Computed values

At the LAK level, TaNbC in Cm (remark: doubtful: it includes the strain energy of another functional's geometry) shows an energy relative to the composition-weighted average of Nb₂C and Ta₂C in their P-31m forms of -0.967 meV per atom.